DFT results

r²SCAN predicts that SrMgAu2Al2 (space group P-3m1, No. 164) has a N(E) within ~0.2 eV of E_F of 0.308 states/eV per atom.

HSE predicts that K2Li2TiS4 (space group C222, No. 21) (remark: doubtful) has a conduction-band effective mass of 1.58 mₑ.